First-principles data

B2 ZnY (space group Pm-3m, #221); DFT-PBEsol; density of states within about 0.2 eV of the Fermi level 1.122 states/eV per atom; mean Fermi velocity 3.055 10⁵ m/s
ZnGeN2 (space group P3m1, #156), +0.75% biaxial strain in the (0001) plane; PBE+D3(BJ); energy relative to the unstrained cell 1.336 meV/atom; mean in-plane stress, positive in tension 2.388 GPa